Calculated properties

α-silicon nitride, Zr on the Si site (Zr_Si), at the 6c position, 4 × N at ⟨d⟩ = 1.74 Å | r2SCAN | distance between Zr and its nearest neighbor N in the 0 charge state: 1.99 Å | off-center displacement of Zr (charge state 0): 0.15 Å | distance between Zr and its nearest neighbor N in the -1 charge state: 2.01 Å | off-center displacement of Zr (charge state -1): 0.30 Å | distance between Zr and its nearest neighbor N in the -3 charge state: 2.08 Å | off-center displacement of Zr (charge state -3): 0.32 Å